Simulation summary

formula  symmetry  functional  heat of formation [eV per atom]
Hf2Ti2C3H  C2/m, No. 12  DFT (r2SCAN)  -0.9